PtCo in P-3m1, (10-10)-oriented surface, 4.6 Å thick film by HSE06 (remark: doubtful: the cells may differ in a second way, such as a distortion that only some of them made, so their differences needn't come from the stated change) => work function 5.19 eV
ordered InP0.25As0.5Sb0.25 in I-42m by SevenNet-l3i5 (machine-learned potential) => energy of formation -0.21 eV per atom
MnBa2B2O6 in C2/m by r²SCAN+rVV10 (remark: not the ground state) => calculated band gap 2.93 eV
ordered In0.25Al0.75As0.75Sb0.25 in Cm by PBEsol => longitudinal speed of sound in a polycrystal 4.915 km/s, transverse speed of sound in a polycrystal 2.733 km/s, elastic Debye temperature 307.8 K
CuScY in I4mm, (110)-oriented surface, 7.0 Å thick film by r2SCAN => work function 3.02 eV
AgRh4La2As3 in C222, copper incorporated on the rhodium sublattice (CuRh) (site 2 of 3), site fraction 1/12 by PBEsol => substitution energy 1.16 eV
Zn4AuSr2Ge3 in C222, calcium incorporated on the strontium sublattice (CaSr), site fraction 1/6 by r2SCAN => lattice constant a 6.039 Å, lattice constant b 6.087 Å, lattice constant c 10.86 Å, mean distance from the doped site to its 16 nearest neighbours 3.350 Å, change in volume per atom -0.967 %
Ru5Co3Zr6Mg2 in Pm by MACE-MPA-0 (machine-learned potential) => energy of formation -0.43 eV per atom